Computed values

Co6BGe2 [P-62m]
functional: PBEsol+DMFT
maximum PM-phase persistent d-shell moment: 0.519 μ_B
largest instantaneous d-electron local moment: 1.487 μ_B

cubic SrSc2O4 [Fd-3m], Cd on the Sc site, 1/8 substitution
functional: LDA
remark: doubtful: it includes the strain energy of another functional's geometry
energy of substitution: 8.14 eV

monoclinic Y2IrSi2 [C2/m]
functional: r²SCAN-L
remark: doubtful: the average over energy may be far from the value at the Fermi level itself, and can even change the other way
density of states within about 0.4 eV of the Fermi energy: 0.589 states/eV per atom

tetragonal RhCo4 [I4/mmm]
functional: BEEF-vdW
density of states within about 0.2 eV of the Fermi energy: 1.226 states/eV per atom
DOS spin polarization near E_F: -54.21 %
largest atomic spin magnetic moment: 1.697 μ_B

monoclinic Ga3Al3Sb2PAs3(010) slab [Cm], d_slab = 12.3 Å
functional: HSE06
ionization potential: 5.34 eV

Na2CdSnBr6 [R3], neutral Br vacancy (site 2 of 2), 30-atom cell
functional: HSE06
calculated maximum bandgap in the neighbourhood of the Fermi energy: 1.967 eV
calculated ε(lowest unoccupied) − ε(highest occupied): 0.595 eV
total spin magnetic moment of the cell: 1 μ_B
largest atomic spin magnetic moment: 0.393 μ_B

trigonal HfTiN [P3m1]
functional: HSE06
density of states within about 0.4 eV of the Fermi energy: 0.559 states/eV per atom

cubic Gd3Cu3Sb4 [I-43d], Si on the Sb site, 1/16 substitution
functional: PBEsol
unit-cell edge length a: 9.469 Å
mean distance between the dopant and its 3 nearest neighbours: 2.457 Å
per-atom volume change ΔV/V_0: -0.771 %

monoclinic Ta5WCN5 [Pm]
functional: r²SCAN
density of states within about 0.4 eV of the Fermi energy: 0.143 states/eV per atom

BaSrAl4O8 [Imm2], neutral H interstitial, 28-atom cell
functional: AM05
calculated maximum bandgap in the neighbourhood of the Fermi energy: 3.634 eV
calculated ε(lowest unoccupied) − ε(highest occupied): 0.000 eV

tetragonal InSn2 [I4/mmm]
functional: PBEsol
ΔH_f: 0.00 eV per atom

LaAuAgGe2 [I-4m2]
functional: vdW-DF-cx
density of states within about 0.4 eV of the Fermi energy: 0.274 states/eV per atom